{"formula": "BiScCsH", "sg": "P3m1, No. 156", "xc": "PET-MAD-S 1.6 (machine-learned potential)", "E_f [eV atom⁻¹]": -0.54}
{"formula": "MnMo3S8", "sg": "R-3m", "xc": "HSE06", "DOS within ~0.4 eV of E_F [states/eV per atom]": 0.368, "spin polarisation near the Fermi level [%]": 21.14, "max. atomic spin moment m_s [Bohr magnetons]": 3.498}
{"formula": "CsRbO2", "sg": "C2221", "xc": "HSE06", "remark": "doubtful: it includes the strain energy of another functional's geometry", "mixing enthalpy with respect to Cmce CsO and Cmce RbO [meV per atom]": 5.984}
{"formula": "Mg3S2Se", "sg": "Immm, No. 71", "xc": "LDA", "computed bandgap energy [eV]": 1.92}
{"formula": "AlRhRu", "sg": "Cmcm, No. 63", "xc": "HSE06", "DOS within ~0.2 eV of E_F [states/eV per atom]": 0.525}
{"formula": "PbCa2SrTe2Se2", "sg": "P2/m, No. 10", "xc": "PBEsol", "E_f [eV atom⁻¹]": -1.45}
{"formula": "GaMgPt2", "sg": "P4/mmm, No. 123", "case": "using the Pt2AgGa cell parameters", "xc": "PBEsol", "phonon-limited basal-plane resistivity at 300 K [micro-ohm cm]": 5.617, "ρ_ph(300 K) along c [micro-ohm cm]": 5.055, "electron-phonon mass enhancement parameter λ": 0.227, "mean free path of electrons at 300 K [nm]": 29.56}
{"formula": "ordered Zr0.5Ti0.5", "sg": "P-6m2, No. 187", "case": "(3,3) superlattice", "xc": "HSE06", "DOS within ~0.4 eV of E_F [states/eV per atom]": 0.746}